Calculations on a neutral Sc-on-Zn antisite in Sc2NbZn (P4/mmm) (32-atom cell) with DFT-PBEsol yield a mean density of states in a window of roughly ±0.4 eV centred on E_F of 1.038 states/eV per atom.
Calculations on chromium gallium carbide MAX phase (P63/mmc, hexagonal) with optB86b-vdW yield a mean density of states in a window of roughly ±0.4 eV centred on E_F of 0.908 states/eV per atom.
Calculations on MnFe3B4 (Pmm2, orthorhombic) with r2SCAN+rVV10 yield a mean density of states in a window of roughly ±0.4 eV centred on E_F of 0.420 states/eV per atom, a spin polarization ratio near the Fermi energy of -32.52 % and a largest local magnetic moment (spin contribution) of 2.496 μ_B.
Calculations on Pt2SnSb3 (Pm, monoclinic) with MS-PBEl yield a mean density of states in a window of roughly ±0.4 eV centred on E_F of 0.261 states/eV per atom.
Calculations on substitutional molybdenum on the vanadium site (next to 4 Al and 8 V) in V5Al3 (C2/m, monoclinic) (1 in every 20 substituted) with HSE03+SOC yield a mean density of states in a window of roughly ±0.4 eV centred on E_F of 0.569 states/eV per atom.
With DFT (LDA), we obtain for a neutral zinc interstitial in SrMg4AgZn2 (R-3m, rhombohedral) (32-atom supercell) a mean density of states in a window of roughly ±0.4 eV centred on E_F of 0.431 states/eV per atom.
Calculations on MnFePt2Ni7 (Cm, monoclinic) with DFT (r2SCAN) yield a mean density of states in a window of roughly ±0.4 eV centred on E_F of 0.845 states/eV per atom, a spin polarization ratio near the Fermi energy of -62.48 %, a largest local magnetic moment (spin contribution) of 3.669 μ_B and an alloy formation enthalpy from the C2/m parent compounds Mn2Pt2Ni7 and Fe2Pt2Ni7 of 2.361 meV per atom.
Calculations on a neutral oxygen monovacancy in Mn2ZnO6 (P-31m, trigonal) (27-atom supercell) with hybrid DFT (HSE06) yield a mean density of states in a window of roughly ±0.4 eV centred on E_F of 0.122 states/eV per atom, a spin polarization ratio near the Fermi energy of 99.74 %, a total magnetization of the cell of 14 μ_B and a largest local magnetic moment (spin contribution) of 2.647 μ_B.
Calculations on Zr2Pd9Ge (P4/mmm, tetragonal) with r2SCAN+SOC yield a mean density of states in a window of roughly ±0.4 eV centred on E_F of 0.211 states/eV per atom.
With DFT (LDA), we obtain for Sc2Pd2Sn (P4/mbm) a mean density of states in a window of roughly ±0.4 eV centred on E_F of 0.533 states/eV per atom.
Calculations on BaSrCuO3 (C2/c, monoclinic) with DFT (LDA) yield a mean density of states in a window of roughly ±0.4 eV centred on E_F of 0.136 states/eV per atom.
With DFT-PBEsol, we obtain for ZrNbGe2Sb2 (P4mm, tetragonal) a mean density of states in a window of roughly ±0.4 eV centred on E_F of 0.304 states/eV per atom.
Calculations on CaMg8Pd4 (C2/m, monoclinic) with r2SCAN+D3(BJ)-ATM yield a mean density of states in a window of roughly ±0.4 eV centred on E_F of 0.408 states/eV per atom.
With TPSS, we obtain for substitutional iron on the nickel site (site 2 of 4) in Pd3Ni7 (P-6m2, hexagonal) (Fe doping level: 14.3%) a mean density of states in a window of roughly ±0.4 eV centred on E_F of 1.419 states/eV per atom, a spin polarization ratio near the Fermi energy of -56.14 %, a total magnetization of the cell of 7.348 μ_B and a largest local magnetic moment (spin contribution) of 2.644 μ_B.
With DFT (r2SCAN), we obtain for VTeSe4 (C2/m, monoclinic) a mean density of states in a window of roughly ±0.4 eV centred on E_F of 0.305 states/eV per atom, a spin polarization ratio near the Fermi energy of 49.32 % and a largest local magnetic moment (spin contribution) of 1.596 μ_B.
With DFT (r2SCAN), we obtain for substitutional lithium on the silver site in PtAg3 (Pm-3m, cubic) (1 in every 24 substituted) a mean density of states in a window of roughly ±0.4 eV centred on E_F of 0.282 states/eV per atom.
Calculations on a neutral zinc monovacancy (next to 5 Cu and 3 Ni) in NiCu2Zn3 (P-3m1, trigonal) (36-atom supercell) with hybrid DFT (HSE06) yield a mean density of states in a window of roughly ±0.4 eV centred on E_F of 0.283 states/eV per atom.
With DFT-PBEsol, we obtain for CuFe2Ge2 (Pmma, orthorhombic) (remark: doubtful) a mean density of states in a window of roughly ±0.4 eV centred on E_F of 0.737 states/eV per atom, a spin polarization ratio near the Fermi energy of -12.07 % and a largest local magnetic moment (spin contribution) of 1.101 μ_B.
With SCAN+rVV10, we obtain for Cl substituting for S in TiS (P63/mmc) (1 in 18) a mean density of states in a window of roughly ±0.4 eV centred on E_F of 0.605 states/eV per atom.
Calculations on neutral hydrogen in an interstitial position in CrMnFeGa (F-43m, cubic) (32-atom supercell) with DFT-PBEsol yield a mean density of states in a window of roughly ±0.4 eV centred on E_F of 0.954 states/eV per atom.
With MS-PBEl, we obtain for ZrTaCSn (P-3m1) a mean density of states in a window of roughly ±0.4 eV centred on E_F of 0.386 states/eV per atom.
With DFT-PBEsol, we obtain for substitutional ruthenium on the copper site (5-fold site) in mcbirneyite (copper(II) orthovanadate) (1 in every 6 substituted) (remark: doubtful: the moment doesn't fit the electron count, so bands are partly filled on this k-mesh) a mean density of states in a window of roughly ±0.4 eV centred on E_F of 0.447 states/eV per atom, a spin polarization ratio near the Fermi energy of -27.05 %, a total magnetization of the cell of 2.706 μ_B and a largest local magnetic moment (spin contribution) of 0.418 μ_B.
With rev-vdW-DF2, we obtain for substitutional germanium on the silicon site (next to 5 Si, 4 V and 1 W) in TaV2W2Si10 (I4/mmm, tetragonal) (Ge doping level: 5%) a mean density of states in a window of roughly ±0.4 eV centred on E_F of 0.290 states/eV per atom.
Calculations on C substituting for O (site 1 of 4) in BaNb7O9 (P4/mmm) (1 in 18) with hybrid DFT (HSE06) yield a mean density of states in a window of roughly ±0.4 eV centred on E_F of 0.188 states/eV per atom.